Calculated properties

## Sr3PbS4 in Pm-3m, #221
r²SCAN results
effective mass of electrons: 0.24 mₑ

## SrAl2Te4 in I422, #97
r2SCAN+rVV10 results
effective mass of electrons: 0.31 mₑ

## TlSbS2 in C2/c, #15
r²SCAN results
effective mass of electrons: 0.40 mₑ

## LiBaP in P6_3/mmc, #194
r²SCAN results
effective mass of electrons: 0.46 mₑ

## InAlTe3 in Cc, #9
HSE06 with spin-orbit coupling where it matters results
effective mass of electrons: 0.32 mₑ

## BaInSbO in Pmn2_1, #31
r²SCAN results
effective mass of electrons: 0.26 mₑ

## half-Heusler YAuSn
r²SCAN results
effective mass of electrons: 0.39 mₑ

## ScIn(BO3)2 in R-3, #148
r²SCAN results
effective mass of electrons: 0.75 mₑ

## TlLaCd3Se5 in R3m, #160
r2SCAN+rVV10 results
effective mass of electrons: 0.21 mₑ

## chalcopyrite ZnGeAs2 in I-42d
r²SCAN results
effective mass of electrons: 0.05 mₑ

## demicheleite-(Cl) (BiSCl)
r2SCAN+rVV10 results
effective mass of electrons: 0.67 mₑ

## CuTe2Cl in P2_1/c, #14
r2SCAN+rVV10 results
effective mass of electrons: 0.72 mₑ

## SrMg4Sb2Te2 in R-3m, #166
r2SCAN+rVV10 results
effective mass of electrons: 0.38 mₑ

## zinc-blende ZnTe
r²SCAN results
effective mass of electrons: 0.12 mₑ
observed: electron mass = 0.12 m_e (weighted average over directions)

## Rb2AuScI6 in Fm-3m, #225
r2SCAN+rVV10 results
effective mass of electrons: 0.41 mₑ

## β-Na3SbS4
r²SCAN results
effective mass of electrons: 0.94 mₑ

## Ga5Cr3O12 in I2_13, #199
r2SCAN+U results
effective mass of electrons: 0.71 mₑ

## Sb3AsO2S4 in P1, #1
r2SCAN+D4 results
effective mass of electrons: 0.47 mₑ

## β-NaFeO2-type MgSiN2, carriers: electrons
HSE06 with spin-orbit coupling where it matters results
effective mass of electrons: 0.37 mₑ

## BaGeN2 in Cmce, #64
r²SCAN results
effective mass of electrons: 0.36 mₑ

## HgAs2O6 in P-31m, #162
r²SCAN results
effective mass of electrons: 0.24 mₑ

## Tl3ReO5 in I4mm, #107
r²SCAN results
effective mass of electrons: 1.64 mₑ

## CsGeAs3O6 in R3m
r²SCAN results
effective mass of electrons: 0.50 mₑ

## CuI in R-3m, #166
r2SCAN+D4 results
effective mass of electrons: 0.27 mₑ
observed: CuI (F-43m): electron mass = 0.33 m_e

## As2Te2Se in R-3m
r²SCAN results
effective mass of electrons: 0.13 mₑ

## LaCd2I7 in C2/m, #12
r²SCAN results
effective mass of electrons: 1.11 mₑ

## CuFeSe2 in I-42d
r²SCAN results
effective mass of electrons: 1.87 mₑ

## TlOCN in Ima2, #46
r²SCAN results
effective mass of electrons: 0.58 mₑ

## NaScO2 in I4_1/amd, #141
r²SCAN results
effective mass of electrons: 0.81 mₑ

## YTeBr in P21/m
r2SCAN+D4 results
effective mass of electrons: 0.68 mₑ

## Ca3SnSe4 in Pm-3m, #221
r2SCAN+rVV10 results
effective mass of electrons: 0.19 mₑ

## Cd3ZnGe4O12 in I4_1/a, #88
r²SCAN results
effective mass of electrons: 0.27 mₑ